Crystal & Symmetry & System & Method & Result \\
\hline
Al1 Gd2 Ge2 & C2/c, #15 & 155Gd Mössbauer spectroscopy & r2SCAN & isomer shift against a source in SmPd3 (Gd) 0.51 mm/s; quadrupole coupling (Gd) -1.22 mm/s; field gradient Vzz (Gd) -2.77 ×10²¹ V/m²; field gradient's asymmetry (Gd) 0.70 \\
Al3 Gd1 Pd2 & P6/mmm, #191 & 155Gd Mössbauer spectroscopy & r2SCAN & isomer shift against a source in SmPd3 (Gd) 0.49 mm/s; quadrupole coupling (Gd) 5.49 mm/s; field gradient Vzz (Gd) 12.5 ×10²¹ V/m²; field gradient's asymmetry (Gd) 0.01 \\
Na3GdMn3O3(AsO4)3 & P63/m & 155Gd Mössbauer spectrum & r2SCAN & isomer shift against a source in SmPd3 (Gd) 0.64 mm/s; quadrupole coupling (Gd) 4.12 mm/s; field gradient Vzz (Gd) 9.36 ×10²¹ V/m²; field gradient's asymmetry (Gd) 0.00 \\
Ag1 Gd3 S7 Sn1 & P63, #173 & 155Gd Mössbauer spectroscopy & r2SCAN & isomer shift against a source in SmPd3 (Gd) 0.58 mm/s; quadrupole coupling (Gd) -4.04 mm/s; field gradient Vzz (Gd) -9.17 ×10²¹ V/m²; field gradient's asymmetry (Gd) 0.22 \\
Gd1 P2 Ru2 & I4/mmm, #139 & 155Gd Mössbauer spectroscopy & r2SCAN & isomer shift against a source in SmPd3 (Gd) 0.56 mm/s; quadrupole coupling (Gd) -3.27 mm/s; field gradient Vzz (Gd) -7.42 ×10²¹ V/m²; field gradient's asymmetry (Gd) 0.00 \\
Cd1 Cs1 Gd1 Te3 & Cmcm, #63 & 155Gd Mössbauer spectroscopy & r2SCAN+rVV10 & isomer shift against a source in SmPd3 (Gd) 0.55 mm/s; quadrupole coupling (Gd) 3.00 mm/s; field gradient Vzz (Gd) 6.81 ×10²¹ V/m²; field gradient's asymmetry (Gd) 0.05 \\
Fr1 Gd1 S4 & P4/nbm, #125 & 155Gd Mössbauer spectroscopy & r2SCAN+rVV10 & isomer shift against a source in SmPd3 (Gd) 0.57 mm/s; quadrupole coupling (Gd) 1.74 mm/s; field gradient Vzz (Gd) 3.96 ×10²¹ V/m²; field gradient's asymmetry (Gd) 0.00 \\
GdMgCu & P-62m & 155Gd Mössbauer spectrum & r2SCAN & isomer shift against a source in SmPd3 (Gd) 0.26 mm/s; quadrupole coupling (Gd) 2.42 mm/s; field gradient Vzz (Gd) 5.50 ×10²¹ V/m²; field gradient's asymmetry (Gd) 0.16 \\
GdPt4In & F-43m & 155Gd Mössbauer spectrum & r2SCAN & isomer shift against a source in SmPd3 (Gd) 0.49 mm/s; quadrupole coupling (Gd) 0.00 mm/s \\
As2 Gd1 Ni2 & I4/mmm, #139 & 155Gd Mössbauer spectroscopy & r2SCAN & isomer shift against a source in SmPd3 (Gd) 0.68 mm/s; quadrupole coupling (Gd) -1.17 mm/s; field gradient Vzz (Gd) -2.65 ×10²¹ V/m²; field gradient's asymmetry (Gd) 0.01 \\
Fr1 Gd1 Se4 & P4/nbm, #125 & 155Gd Mössbauer spectroscopy & r2SCAN+rVV10 & isomer shift against a source in SmPd3 (Gd) 0.58 mm/s; quadrupole coupling (Gd) 1.50 mm/s; field gradient Vzz (Gd) 3.41 ×10²¹ V/m²; field gradient's asymmetry (Gd) 0.00 \\
Gd1 O12 P4 Tl1 & C2/c, #15 & 155Gd Mössbauer spectroscopy & r2SCAN & isomer shift against a source in SmPd3 (Gd) 0.61 mm/s; quadrupole coupling (Gd) -1.59 mm/s; field gradient Vzz (Gd) -3.61 ×10²¹ V/m²; field gradient's asymmetry (Gd) 0.50 \\
Pb4GdSb3O13 & R3m & 155Gd Mössbauer spectrum & r2SCAN & isomer shift against a source in SmPd3 (Gd) 0.44 mm/s; quadrupole coupling (Gd) 5.31 mm/s; field gradient Vzz (Gd) 12.1 ×10²¹ V/m²; field gradient's asymmetry (Gd) 0.00 \\
GdIrBN & P4/nmm & 155Gd Mössbauer spectrum & r2SCAN & isomer shift against a source in SmPd3 (Gd) 0.55 mm/s; quadrupole coupling (Gd) -10.05 mm/s; field gradient Vzz (Gd) -22.8 ×10²¹ V/m²; field gradient's asymmetry (Gd) 0.00 \\
Gd1 La1 O2 Os2 P2 & P4mm, #99 & 155Gd Mössbauer spectroscopy & r2SCAN & isomer shift against a source in SmPd3 (Gd) 0.54 mm/s; quadrupole coupling (Gd) 5.03 mm/s; field gradient Vzz (Gd) 11.4 ×10²¹ V/m²; field gradient's asymmetry (Gd) 0.00 \\
Ce1 Gd1 O2 S1 & P3m1, #156 & 155Gd Mössbauer spectroscopy & r2SCAN & isomer shift against a source in SmPd3 (Gd) 0.54 mm/s; quadrupole coupling (Gd) 0.43 mm/s; field gradient Vzz (Gd) 0.97 ×10²¹ V/m²; field gradient's asymmetry (Gd) 0.00 \\